Formula & Symmetry & Method & G-modulus [GPa] & Elastic modulus [GPa] & Poisson ratio & ρ_calc [g/cm³] & Modulus of hydrostatic compression [GPa] & Universal anisotropy index A^U \\
\hline
La₆MgTe₈ & Fm-3m, No. 225 & r²SCAN+rVV10 & 25.3 & 65.3 & 0.29 & 5.89 & 52.3 & 3.0 \\